crystal, symmetry, system, functional, wavenumber of the lowest-lying optical phonon at the Brillouin zone centre (negative if imaginary) [1/cm]
dinickel germanide, P6_3/mmc, +0.5% equibiaxial strain in (11-20), HSE06, 95.35